DFT results

r2SCAN meta-GGA gives N substituting for Si in an off-center position in hexagonal niobium disilicide (NbSi$_{2}$) (space group P6$_{2}$22, No. 180) (remark: not checked against measurements) a formation energy relative to that of N's most stable site (extreme Nb-rich limit, where a native defect costs no energy) of 0.05 eV, a formation energy relative to that of N's most stable site (extreme Si-rich limit, where a native defect costs no energy) of 3.12 eV and a formation energy relative to that of N's most stable site (chemical potentials midway between their two extremes) of 1.19 eV.